Simulation summary

1. amorphous InGaZnO4 with a low mass density of 5.53 g cm⁻³, O atom (of those within 4 Å) whose 1s level changes most at an O vacancy (charge +2): r2SCAN with half a core hole (remark: such values missed their lab check; a learned potential made the glass; some sites include a lasting rearrangement of the glass) spectral centre of mass of the O K-edge absorption (528 to 548 eV, 1 eV smearing, calibrated using the measured peak of ZnO, maximum among 16 sites) 539.39 eV, 1σ of the O K-edge XANES centroid (N = 16 sites) 0.38 eV, avg. O K-edge XAS ΔE_onset (16 sites, ref. same atom without defect) -0.09 eV, minimum signed shift among 16 sites of the O K-edge NEXAFS onset from that of the same atom in the defect-free cell -0.96 eV, ΔE_onset (O K-edge XAS, same atom with defect minus without, max over 16 sites) 0.80 eV, 1σ(ΔE_onset) for O K-edge absorption over 16 sites 0.55 eV
2. beta-Si3N4 (0001) with 6.0 OH and 6.0 NH groups per nm², reaction Mo(CO)6 → Mo(CO)5* + CO, A = 1.50 nm², P = 10 Pa: transition-state theory on optB88-vdW//r2SCAN+rVV10 (remark: r2SCAN+rVV10 missed its lab check on sticking probabilities; the slab has a lower form) Arrhenius activation energy Ea with the adsorbed state as initial state, T = 250 °C 1.43 eV, log10[k(250 °C)/s⁻¹] for the adsorbed precursor state reacting -0.5, log10 of the back-reaction rate constant in s⁻¹ at 250 °C 8.3, log10 of the reactive uptake coefficient at 250 °C -12.0
3. AlN(10-10) + 4.3 F/nm² (adsorbed on the bare surface), 0.93 nm² supercell: r2SCAN+rVV10 (remark: a rebuilt layer, which a real surface needn't reach) avg. Bader partial charge, added F on 2 Al -0.95 e, mean length of the F-Al bonds formed by added F with Al coordination number 2 1.801 Å
4. CaF2 (bulk) in Fm-3m, etch reaction CaF2(s) + CH4(g) → CaF(CH3)(g) + HF(g): RPBE//r2SCAN+rVV10 (remark: only r2SCAN+rVV10 has a lab check's verdict) overall reaction energy per removed atom 5.84 eV
5. barium-doped tetragonal Hf0.5Zr0.5O2 (space group P42/nmc) with Ba on 6.25% of its cation sites and compensating vacancies on 3.12% of its O sites, Hf15Zr15Ba2O62 SQS supercell, one configuration, matched to the polar phase's (001) plane at -2% biaxial strain, own lowest-energy orientation: r2SCAN+rVV10 (remark: the tetragonal cell is distorted, and is tetragonal only on average) density ρ 8.201 g/cm³, effective frequency of the polar lattice vibrations 276 1/cm
6. a-GaZnO (Ga:Zn = 2:1), Ga atom (with a share of the trapped electrons; neighbours O at 1.90, 1.98, 2.03 and 2.18 Å; nearest metal Ga at 2.53 Å; 1.55 Å from the defect) at an O vacancy holding one H (charge -1; as H on metal; the missing O was bonded to 3 Ga; nearest metals Ga at 1.4 Å, Ga at 1.6 Å, Ga at 2.2 Å, Ga at 3.4 Å and Zn at 3.4 Å): HSE06 ΔSCF on r2SCAN geometries (remark: not checked against measurements; a learned potential made the glass; metals trap two of the electrons, and in HSE06 such forms are almost never as stable as charge +1; without the cell's charged background, about 0.2 eV higher per unit of positive charge) Ga 2p XPS binding energy shift vs. the mean over Ga atoms in the defect-free film -0.46 eV
7. O_Mo defect 1.7 Å beneath the Si-terminated hexagonal MoSi2(10-11) surface, structural relaxation displaces oxygen from the site: BEEF-vdW on rescaled rev-vdW-DF2 geometries (remark: the same calculation in rev-vdW-DF2 missed its lab check on pure metals; metastable, as the impurity lies lower away from the site) substitution energy of O for Mo (O referenced to gas-phase H2O minus H2, Mo to solid Mo) 1.89 eV, solute segregation energy (zero at the corresponding site 4.6 Å deep, negative where this site is more stable) -1.56 eV
8. a-In–Ga–Zn–O with cation ratio In:Ga:Zn = 1:3:2, O atom (bonded to 1 In, 1 Ga and 2 Zn at 1.88 to 2.18 Å), quenched sample no. 5, free of defects: HSE06 on r2SCAN geometries (remark: such values missed their lab check; a learned potential made the glass) ¹⁷O quadrupole coupling C_Q (eQV_zz/h) 2.54 MHz
9. pseudomorphic Rh on Re(0001): r2SCAN+rVV10 ε∥ vs. own fcc (111) (+ tensile, − compressive) 2.7 %
10. a-InZnO (In:Zn = 1:3), O atom (bonded to 1 In and 4 Zn; 3.29 Å from the defect) at an O vacancy holding one H (charge +1; as H on metal; the missing O was bonded to 1 In and 3 Zn; nearest metals Zn at 1.9 Å, In at 2.1 Å, Zn at 2.3 Å, Zn at 2.8 Å and Zn at 3.2 Å): DFT (r2SCAN) (remark: not checked against measurements; a learned potential made the glass; without the cell's charged background, about 0.2 eV higher per unit of positive charge; with the core hole its sign may differ) initial-state O 1s binding energy relative to the average for oxygen in the defect-free film 0.01 eV, O 1s BE shift (initial state only, same atom, defective minus pristine) 0.08 eV
11. isolated neutral Rh–Ta atom pair, lowest-energy state found, with respect to the isolated atoms: scalar-relativistic CCSD(T) (remark: not checked against measurements; less sure, as one determinant describes the pair poorly) E_int at R = 0.8 Å 632.8 eV
12. clean W(110) surface, reaction Hf(NMe2)4 → C8H23HfN4* + H* (by C-H scission; Hf(NMe2)4 = tetrakis(dimethylamido)hafnium) at a full inhibitor layer of methoxytrimethylsilane (bound by SiMe3(OMe) → SiC4H11O* + ½ H2; 2.7 per nm²), surface cell area 1.48 nm²: r2SCAN+rVV10 (remark: not checked against measurements) reaction energy from the separated reactants to the adsorbed products 0.10 eV
13. germanium dangling bond with two Ge neighbors and one O neighbor, near the interface between Ge(001) and HfO2, 0.4 Å into the Ge from interface 2, the lower (001) face of Ge against HfO2, total charge +1, reaction: Ge-H + H on an anion → bare Ge + H2: HISS (remark: one path at one site in one model; the bonds that change differ from those named; may include a change elsewhere in the stack; not checked against measurements) E(initial) w.r.t. isolated neutral DB + gas-phase H2 + hole at E_VBM(Ge) -2.57 eV, ETS − [E(DB⁰) + E(H2, gas) + E(h⁺ at Ge VBM)] 0.05 eV
14. the gas-phase dissociation WO2(NEtMe)2⁻ → WO2(NEtMe)⁻ + NEtMe: ωB97M-V//ωB97X-D3(BJ) (remark: not checked against measurements) 0 K dissociation energy 2.60 eV
15. gas-phase dissociation GaMe2(iBu) → GaMe2 + iBu: B2GP-PLYP-D3(BJ)//ωB97X-D3(BJ) (remark: not checked against measurements) bond dissociation energy at 0 K 3.09 eV
16. polar orthorhombic (Pca21) ZrO2 with N on 3.12% of the anion sites and compensating vacancies on 1.56% of the O sites, (001) film at -2% biaxial strain, Zr32O61N2 cell, single domain, axis 1 the long one and 3 along the polarization as counted from fluorite: DFT (PBEsol) (remark: not checked against measurements) 31 component of the piezoelectric stress tensor e -0.50 C/m2, 32 component of the piezoelectric stress tensor e -1.68 C/m2, 15 component of the piezoelectric stress tensor e 0.01 C/m2, 24 component of the piezoelectric stress tensor e 0.87 C/m2
17. fluorinated wurtzite ZnO(10-10) with 11.9 F/nm², ligand transfer F* + SiHCl(CH3)2 → H* + SiFCl(CH3)2, which hands H to a top Zn atom (originally bonded to 4 F and 1 O), 1.34 nm² supercell: ωB97M-V//r2SCAN+rVV10 (remark: not checked against measurements; the surface is metastable, as it has a lower form) binding energy of the reactant on the surface before reaction (negative if bound) -0.59 eV, ΔE_rxn (separated reactants → separated products, lowest-energy surface configuration found) -0.37 eV
18. *CH3C → *CH2C + *H on Al3Ti(110) (Al-terminated): harmonic transition-state theory on optB88-vdW//rev-vdW-DF2 (remark: the same calculation in rev-vdW-DF2 missed its lab check on barriers) lg(k_fwd/s⁻¹) at 200 °C 6.5, lg(k_fwd/s⁻¹) at 300 °C 7.6, lg(k_fwd/s⁻¹) at 400 °C 8.3, log10 of the reverse rate constant in s⁻¹ at 300 °C, per site at unit coverages 9.3
19. gaseous Pt(CO), name: carbonylplatinum: CCSD(T)//ωB97X-D3(BJ) (remark: not checked against measurements) ionization energy without geometry relaxation 9.36 eV, vertical electron affinity 1.12 eV, adiabatic electron affinity (AEA) 1.19 eV, anion vertical electron detachment energy (VEDE) 1.18 eV
20. polar o-ZrO2 with 6.25% of the cations replaced by Mg and 3.12% of the O sites left vacant as compensation, cell and ions relaxed to zero stress, single Zr30Mg2O62 SQS cell: DFT (r2SCAN) (remark: linear only in small fields) εr^S (static, mean) 27.9, static k value along the long a-axis at fixed strain 20.9, strain-clamped static dielectric constant εbb 27.1, εc at fixed strain (static, polar axis) 35.6
21. the reaction CH3CH2CO* + O* → CH3CHCO* + OH* on Co(0001): RPBE//rev-vdW-DF2 ETS − EIS, with the reactants adsorbed separately as the initial state 1.32 eV
22. O-covered Mo(110) (0.50 ML, threefold sites, 2×1), C atom (bonded to 2 C and N) of intact adsorbed aniline, areal coverage of 0.89 per square nanometer: r2SCAN ΔSCF on r2SCAN+rVV10 geometries (remark: not checked against measurements) core-level C 1s binding-energy shift (relative to C bonded to N and 2 C in gaseous aniline, after adding the adsorbate-free surface's work function) -0.63 eV, initial-state part of the C 1s shift (relative to C bonded to N and 2 C in gaseous aniline, after adding the adsorbate-free surface's work function) 1.50 eV, final-state (screening) part of the C 1s shift (relative to C bonded to N and 2 C in gaseous aniline, after adding the adsorbate-free surface's work function) -2.13 eV
23. Ta-N scission by OH⁻ at an oxidized Ta nitride surface (aqueous, cluster model TaO(OH)2-NHTaO(OH)2), hydrolysis reaction, 3 additional explicit waters, etchant concentration 1 mol/L: B3LYP-D4/C-PCM (remark: this method missed its lab check; the metal has fewer neighbors than in many solids, so may react far more easily than its film; the metal may hold too few waters; ωB97M-V's barriers on metals are below measured ones; forms with a further bridge, which can be much lower, were left out) G(top) − G(bottom) at 25 °C for the two points that set the ωB97M-V barrier 30.1 kJ mol⁻¹
24. B ingress at the Si-terminated (111) face of TiSi2 (C54), axes a < b < c, 1.5 B atoms/nm², from its most stable site on the surface to that up to 2.15 Å deep: r2SCAN+rVV10 + harmonic transition-state theory on rescaled rev-vdW-DF2 geometries and vibrations (remark: not checked against measurements; the clean surface is partly reconstructed) common logarithm of the first-order rate constant (s⁻¹) at 200 °C 3.1, common logarithm of the first-order rate constant (s⁻¹) at 300 °C 4.8, common logarithm of the first-order rate constant (s⁻¹) at 400 °C 6.1
25. GaAs in #216, substitutional Te on the As site at the (111) intrinsic stacking fault, charge state +1, relative to its bulk site on the lower-energy side of the polar fault: PBEsol on rescaled r2SCAN geometries (VASP) (remark: not checked against measurements; uncertain by about 0.005 eV from the potential step across the fault) relative energy of the site in a hexagonally stacked layer 0.4 Å from the fault centre towards the anion-terminated face -0.044 eV, site energy at 2.9 Å from the fault center toward the cation face (hexagonal stacking) -0.029 eV
26. anatase TiO2 with 1 Sc for Ti and 1 interstitial H in 16 formula units, lowest arrangement found, stress-free, space group Pm, the ideal anatase cell's axes a ≤ b: DFT (PBEsol) (remark: the same calculation in PBEsol on the r2SCAN+rVV10 structure missed its lab check) electronic dielectric constant along a 6.65, clamped-ion permittivity along the b axis 6.45, ε∞ along c 6.03
27. gas-phase dissociation SnMe2(NH2)⁻ → SnMe2⁻ + NH2: ωB97M-V//ωB97X-D3(BJ) (remark: not checked against measurements) 0 K dissociation energy 3.02 eV
28. gaseous Cu4(C3H9O3P)4(O2CCF3)4 in the saturated vapor over solid Cu4(C3H9O3P)4(O2CCF3)4 (C3H9O3P has SMILES COP(OC)OC), crystalline molecular solid, P-1, 2 formula units per primitive unit cell, crystallographic disorder removed in the model: r2SCAN+rVV10//rev-vdW-DF2 (remark: the same calculation in rev-vdW-DF2 missed its lab check on differences between like compounds; melting and decomposition are ignored; a very soft mode may overstate the entropy and pressure) molar fraction at a saturation vapour pressure of 1 Torr 0.0050
29. C in Fd-3m, Y on C's site, neutral, 1 unpaired electron: hybrid DFT (HSE06) (remark: from a small supercell, whose images affect the defect strongly; rough, as an atom is too loosely held to be harmonic) bond-stretching force constant k between Y and its nearest C neighbor 24.8 eV/Å², radial Y–C force constant kr (2nd closest neighbouring C atom) 28.5 eV/Å², radial force constant per pair for the 3rd to 4th shortest Y–C distances 24.9 eV/Å²
30. interstitial H near the interface of Al2O3 on As-terminated In0.5Ga0.5As(001), 1.6 Å into the In0.5Ga0.5As from interface 2, the lower As-terminated (001) face of In0.5Ga0.5As against Al2O3, bonded to 1 As at charge +1, bonded to 1 As at charge -1, Fermi level at the VBM of In0.5Ga0.5As, against H2 molecules: DFT (r2SCAN) (remark: one site in one model; not converged with the cell's size; not checked against measurements) formation energy of the defect with charge q = -1 0.72 eV
31. a single Ir adatom at a B step (with a triangular microfacet), with W in every second site of its edge, of Ir(111): transition-state theory on RPBE with r2SCAN+rVV10's prefactor (remark: the same calculation in r2SCAN+rVV10 missed its lab check on barriers; the added element's arrangement is assumed) terrace diffusion hop rate per path at 25 °C 1400 s⁻¹, terrace diffusion hop rate per path at 100 °C 100000 s⁻¹, terrace diffusion hop rate per path at 250 °C 1.4e+07 s⁻¹, terrace diffusion hop rate per path at 400 °C 2.1e+08 s⁻¹
32. bare TiN(100), C atom (in C4H12NSi; bonded to 3 H and Si; one of 2 alike) of the adsorbed product of the step SiMe2(NMe2)2 → SiMe2(NMe2)* + NMe2*, coverage 0.86 per nm²: RPBE ΔSCF on r2SCAN+rVV10 geometries (remark: not checked against measurements; the product may have lower forms; the hole is probably overscreened in this small cell) C 1s core-level shift relative to C bonded to 3 H and Si in gas-phase SiMe2(NMe2)2 after adding the work function of the adsorbate-free surface -2.20 eV